Computed values

r2SCAN predicts that a Zn atom (bonded to 4 O; 3.86 Å from the defect) at an O vacancy (charge 0; the missing O was bonded to 2 In and 1 Zn; nearest metals Zn at 1.2 Å, In at 1.9 Å, In at 2.1 Å, Zn at 3.2 Å and Zn at 3.4 Å) in amorphous indium zinc oxide with an atomic In:Zn ratio of 1:3 (remark: not checked against measurements; a learned potential made the glass; with the core hole its sign may differ) has an initial-state zinc 1s core-electron binding energy minus its mean value in the film without defects of 0.39 eV and a Zn 1s binding energy shift without final-state effects, relative to the same atom in the absence of the defect of -0.03 eV.
r2SCAN predicts that a Zn atom (bonded to 4 O; 2.32 Å from the defect) at interstitial H (charge -1; as a hydroxyl; nearest metals Zn at 2.3 Å, Zn at 2.3 Å, Ga at 2.4 Å, Zn at 2.4 Å and Zn at 2.6 Å) in amorphous gallium zinc oxide with an atomic Ga:Zn ratio of 1:5 (remark: not checked against measurements; a learned potential made the glass; it may ionize in a larger cell; metals trap two of the electrons, and in HSE06 such forms are almost never as stable as charge +1; without the cell's charged background, about 0.2 eV higher per unit of positive charge; with the core hole its sign may differ) has an initial-state zinc 1s core-electron binding energy minus its mean value in the film without defects of 0.17 eV and a Zn 1s binding energy shift without final-state effects, relative to the same atom in the absence of the defect of 0.04 eV.
r2SCAN predicts that a Zn atom (bonded to 4 O; to 5 O without the defect; 2.66 Å from the defect) at an O vacancy (charge +2; the missing O was bonded to 1 Ga and 3 Zn; nearest metals Zn at 2.1 Å, Ga at 2.3 Å, Zn at 2.5 Å, Zn at 2.7 Å and Zn at 2.9 Å) in amorphous gallium zinc oxide with an atomic Ga:Zn ratio of 1:2 (remark: not checked against measurements; a learned potential made the glass; includes a lasting rearrangement of the glass; without the cell's charged background, about 0.2 eV higher per unit of positive charge; with the core hole its sign may differ) has an initial-state zinc 1s core-electron binding energy minus its mean value in the film without defects of 0.44 eV and a Zn 1s binding energy shift without final-state effects, relative to the same atom in the absence of the defect of 0.56 eV.